DFT results

VB2(10-11) deposited on ZnSb(001) by r²SCAN+rVV10 → shortest interatomic distance across the interface 2.08 angstrom, interfacial dipole shift 0.48 eV
Pm-3m TiRu(100) on I4/mmm Ca4Bi2O(001) by r²SCAN+rVV10 → shortest interatomic distance across the interface 2.60 angstrom, interfacial dipole shift 0.84 eV
TiAl(101) deposited on rhombohedral MoS2(0001) by r²SCAN+rVV10 → shortest interatomic distance across the interface 2.42 angstrom, interfacial dipole shift -0.47 eV
LaRh(010) deposited on Cs2ZrCl6(110) by r²SCAN+rVV10 → shortest interatomic distance across the interface 2.49 angstrom, interfacial dipole shift -0.76 eV
Fm-3m LuS(100) on Pnma BaCu2S2(100) by r²SCAN+rVV10 → shortest interatomic distance across the interface 2.36 angstrom, interfacial dipole shift -1.35 eV
Er(10-10) deposited on GeS(100) by r²SCAN+rVV10 → shortest interatomic distance across the interface 2.66 angstrom, interfacial dipole shift -0.25 eV
P63/mmc Ru(0001) on Pnma Sb2Se3(100) by r²SCAN+rVV10 → shortest interatomic distance across the interface 2.38 angstrom, interfacial dipole shift 0.12 eV
WTe2(001) deposited on Sr2Sn(101) by r²SCAN+rVV10 → shortest interatomic distance across the interface 3.00 angstrom, interfacial dipole shift 1.67 eV